{"compound": "RbMo3S3", "space_group": "P63/m, No. 176", "method": "DFT-r2SCAN", "reflectance (450 nm) [%]": 43, "reflectance (550 nm) [%]": 35, "reflectance (633 nm) [%]": 33, "reflectance (650 nm) [%]": 33}
{"compound": "BaInSn4", "space_group": "F-43m, No. 216", "method": "DFT-r2SCAN", "states at the Fermi level per eV per atom of its element (Ba 5d)": 0.29, "states at the Fermi level per eV per atom of its element (In 5s)": 0.12, "states at the Fermi level per eV per atom of its element (In 5p)": 0.35, "states at the Fermi level per eV per atom of its element (Sn 5s)": 0.11, "states at the Fermi level per eV per atom of its element (Sn 5p)": 0.32}